First-principles data

crystal & system & functional & remark & result \\
\hline
the aqueous cleavage of the Si-N bond of Si(NH2)(OH)2-NHSiH3 (a cluster model of silicon nitride) by HF with H3O⁺ & 3 further explicit waters, etchant at 1 mol/L, its parts already together, associative path & r2SCAN-D4/SMD//B3LYP-D4 & this method missed its lab check; probably overstates the barrier, as another protonated group would leave first; rough, as its top isn't a saddle; ωB97M-V's Si-N barriers are far below those from measured etch rates & Gibbs energy barrier at 25 °C (largest rise from the reactants or any minimum reached first) 18.5 kJ/mol; log10 of the Eyring rate per bond in s⁻¹ (25 °C, 1 mol/L of preassociated etchant) 9.6 \\
the aqueous cleavage of the Si-H bond of Si(SiH3)2(OH)-H (a cluster model of silicon) by HF2⁻ & 3 further explicit waters, etchant at 1 mol/L, associative path & ωB97M-V/C-PCM//B3LYP-D4 & this method missed its lab check & Gibbs energy barrier at 25 °C (largest rise from the reactants or any minimum reached first) 54.3 kJ/mol; log10 of the Eyring rate per bond in s⁻¹ (25 °C, 1 mol/L of etchant) 3.3 \\
the aqueous oxidation of the Si-Si bond of SiH2-SiH2 in the ring SiH2(SiH2)3 (a cluster model of amorphous silicon) by HO2⁻ & 3 further explicit waters, etchant at 1 mol/L, a second alternative to the lowest path found, multistep oxidation & ωB97M-V/C-PCM//B3LYP-D4 & this method missed its lab check & Gibbs energy barrier at 25 °C (largest rise from the reactants or any minimum reached first) 50.5 kJ/mol \\
reaction of HF with Si(NH2)3–N(CH3)SiH3 (model compound for SiCN) that cleaves the Si–N linkage in aqueous solution & 3 further explicit waters, etchant at 1 mol/L, an alternative to the lowest path found, associative path & r2SCAN-D4/SMD//B3LYP-D4 & this method missed its lab check; ωB97M-V's Si-N barriers are far below those from measured etch rates & Gibbs energy barrier at 25 °C (largest rise from the reactants or any minimum reached first) 54.9 kJ/mol \\